First-principles data

amorphous In-Ga-Zn oxide (In:Ga:Zn = 3:2:1), 13 O atoms (those within 4 Å of the defect) at interstitial H (charge -1; as H on metal; nearest metals Ga at 1.7 Å, Ga at 1.9 Å, Ga at 2.8 Å, Ga at 2.9 Å and In at 3.3 Å) / r2SCAN (remark: not checked against measurements; a learned potential made the glass; usually not the lowest form at this charge; without the cell's charged background, about 0.2 eV higher per unit of positive charge) / mean O 1s ΔBE (initial state, same atoms, defective minus defect-free): -0.13 eV
amorphous In-Ga oxide (In:Ga = 3:1), 13 O atoms (those within 4 Å of the defect) at an O vacancy holding one H (charge +1; as H on metal; the missing O was bonded to 3 In and 1 Ga; nearest metals In at 2.0 Å, In at 2.1 Å, Ga at 2.1 Å, In at 2.7 Å and Ga at 3.7 Å) / r2SCAN (remark: not checked against measurements; a learned potential made the glass; without the cell's charged background, about 0.2 eV higher per unit of positive charge) / mean O 1s ΔBE (initial state, same atoms, defective minus defect-free): 0.15 eV
amorphous In-Zn-O with In:Zn = 1:2, 12 non-hydroxyl O atoms (those within 4 Å of the defect) at interstitial H (charge +1; as a hydroxyl; nearest metals Zn at 2.3 Å, Zn at 2.5 Å, Zn at 2.5 Å, In at 2.6 Å and Zn at 2.7 Å) / r2SCAN (remark: not checked against measurements; a learned potential made the glass; without the cell's charged background, about 0.2 eV higher per unit of positive charge) / mean O 1s ΔBE (initial state, same atoms, defective minus defect-free): 0.10 eV